Q: What does DFT-r2SCAN give for Mg₃InN₃ (P2₁/c)?
A: The density is 4.07 g/cm³, the energy above competing phases is 48 meV/atom and the cohesive energy is 3.77 eV/atom.

Q: What does DFT-r2SCAN give for Ca₂NiAg (C2/m)?
A: The density is 4.01 g/cm³, the energy above competing phases is 23 meV/atom, the cohesive energy is 3.11 eV/atom and the states at Fermi level is 0.64 per eV per atom.

Task: estimate the DFT-r2SCAN result for HfNbC₂ (R-3m).
Answer: density 10.38 g/cm³, energy above competing phases -6 meV/atom, cohesive energy 7.89 eV/atom and states at Fermi level 0.31 per eV per atom

Q: What does r²SCAN+U give for Cu₂As₂O₇ (copper pyroarsenate) (Fdd2)?
A: The density is 4.88 g/cm³ and the energy above competing phases is 6 meV/atom.
In experiments on Cu2As2O7 (monoclinic), the density is 4.67 g/cm³.

Q: What does DFT-r2SCAN give for Lu₂Zn₂O₅ (P2/m)?
A: The density is 8.11 g/cm³, the energy above competing phases is 51 meV/atom and the cohesive energy is 5.69 eV/atom.

Q: What does r²SCAN+rVV10 give for GeTeSe (P2₁/c)?
A: The density is 5.00 g/cm³, the energy above competing phases is 27 meV/atom and the cohesive energy is 3.24 eV/atom.
In the lab, GeTeSe (β) shows a density of 5.2 g/cm³ (after shock compression).

Task: estimate the DFT-r2SCAN result for Al₄Si₃ (P-4m2).
Answer: density 2.62 g/cm³, energy above competing phases 150 meV/atom, cohesive energy 3.90 eV/atom and states at Fermi level 0.31 per eV per atom

Task: estimate the DFT-r2SCAN result for Y₁₂MnCo₄Pb (Immm).
Answer: density 5.67 g/cm³, energy above competing phases 9 meV/atom, cohesive energy 4.31 eV/atom and states at Fermi level 0.57 per eV per atom

Task: estimate the r²SCAN+rVV10 result for Fr₂SrCdAt₆ (P2₁/c).
Answer: density 6.46 g/cm³ and energy above competing phases 37 meV/atom

Task: estimate the r²SCAN+rVV10 result for Sc2SbS5 (P-1).
Answer: density 3.26 g/cm³, energy above competing phases 97 meV/atom and cohesive energy 4.71 eV/atom

Q: What does DFT-r2SCAN give for Li₂AlNF₂ (P4/nmm)?
A: The density is 3.18 g/cm³ and the cohesive energy is 4.76 eV/atom.

Q: What does DFT-r2SCAN give for Y2CuHfO6 (Pmc21)?
A: The density is 6.46 g/cm³, the energy above competing phases is 72 meV/atom and the cohesive energy is 6.74 eV/atom.

Task: estimate the DFT-HSE06 result for KBa2Be2(BC4O12)(CO3)2 (C2).
Answer: density 3.05 g/cm³ and energy above competing phases 24 meV/atom

Q: What does r²SCAN+rVV10 give for Y₂MnBBi (C2/m)?
A: The density is 7.12 g/cm³, the energy above competing phases is 116 meV/atom, the cohesive energy is 4.78 eV/atom and the states at Fermi level is 0.46 per eV per atom.

Q: What does DFT-r2SCAN give for Mn4IrPd3 (P4mm)?
A: The density is 10.45 g/cm³, the energy above competing phases is 162 meV/atom, the cohesive energy is 4.41 eV/atom and the states at Fermi level is 0.48 per eV per atom.

Task: estimate the r²SCAN+U result for NiIr₂O₅ (Cmcm).
Answer: density 9.66 g/cm³, energy above competing phases 314 meV/atom and states at Fermi level 0.38 per eV per atom

Task: estimate the DFT-r2SCAN result for Ti₄CrFeC₄H₂ (P4mm).
Answer: density 5.06 g/cm³, energy above competing phases 90 meV/atom, cohesive energy 5.78 eV/atom and states at Fermi level 0.27 per eV per atom

Task: estimate the r²SCAN+rVV10 result for PtTi₂Te₄ (R-3m).
Answer: density 7.40 g/cm³, energy above competing phases 208 meV/atom, cohesive energy 4.30 eV/atom and states at Fermi level 0.44 per eV per atom

Q: What does r²SCAN+rVV10 give for TiSe₂ (titanium diselenide) (R3m)?
A: The density is 5.16 g/cm³, the energy above competing phases is 46 meV/atom, the cohesive energy is 4.70 eV/atom and the states at Fermi level is 0.26 per eV per atom.
When TiSe2 (P-3m1) is measured, the cohesive energy is 4.49 eV per atom (heats of formation). When TiSe2 (hexagonal, P-3m1) is measured, the density is 5.26 g/cm³.

Task: estimate the r²SCAN+rVV10 result for TiTaBi2 (P4bm).
Answer: density 11.85 g/cm³, energy above competing phases 60 meV/atom, cohesive energy 4.68 eV/atom and states at Fermi level 0.50 per eV per atom

Q: What does r²SCAN+rVV10 give for SrC3 (R-3m)?
A: The density is 2.92 g/cm³, the energy above competing phases is 69 meV/atom, the cohesive energy is 6.34 eV/atom and the states at Fermi level is 0.32 per eV per atom.

Task: estimate the DFT-r2SCAN result for Cu7O3 (Pmmm).
Answer: density 7.41 g/cm³, energy above competing phases 29 meV/atom, cohesive energy 4.01 eV/atom and states at Fermi level 0.16 per eV per atom

Task: estimate the r²SCAN+rVV10 result for ZnHfS₃ (Pnma) (spin polarization neglected).
Answer: density 5.32 g/cm³ and cohesive energy 4.84 eV/atom

Q: What does DFT-r2SCAN give for LiLa2V3O6(CO3)2 (P-1)?
A: The density is 4.80 g/cm³, the energy above competing phases is 96 meV/atom and the cohesive energy is 6.27 eV/atom.

Task: estimate the r²SCAN+U result for LaYFeVO₆ (P2₁).
Answer: density 6.07 g/cm³ and energy above competing phases 20 meV/atom

Q: What does DFT-r2SCAN give for ZrTi2Mo2N5 (C2/m)?
A: The density is 7.25 g/cm³, the energy above competing phases is 135 meV/atom, the cohesive energy is 6.29 eV/atom and the states at Fermi level is 0.47 per eV per atom.

Task: estimate the DFT-r2SCAN result for Ba₃SrCa₄Si₄ (Pm).
Answer: density 3.30 g/cm³, energy above competing phases 4 meV/atom and cohesive energy 3.44 eV/atom

Task: estimate the DFT-r2SCAN result for ZrVZn (P4/nmm).
Answer: density 6.85 g/cm³, energy above competing phases 160 meV/atom, cohesive energy 4.00 eV/atom and states at Fermi level 0.83 per eV per atom

Q: What does DFT-r2SCAN give for BaIn₂Ge₆As₂ (P-3m1)?
A: The density is 5.51 g/cm³, the energy above competing phases is 46 meV/atom, the cohesive energy is 3.58 eV/atom and the states at Fermi level is 0.01 per eV per atom.

Q: What does DFT-r2SCAN give for SrTi2H6 (R-3m)?
A: The density is 3.67 g/cm³, the energy above competing phases is 68 meV/atom, the cohesive energy is 3.31 eV/atom and the states at Fermi level is 0.15 per eV per atom.

Task: estimate the DFT-r2SCAN result for Fe₂CoNi₂Pt (P4/mmm).
Answer: density 11.11 g/cm³, energy above competing phases 135 meV/atom, cohesive energy 4.94 eV/atom and states at Fermi level 0.85 per eV per atom

Task: estimate the DFT-r2SCAN result for YIn₄N₅ (R3m).
Answer: density 6.60 g/cm³, energy above competing phases 45 meV/atom, cohesive energy 4.19 eV/atom and states at Fermi level 0.03 per eV per atom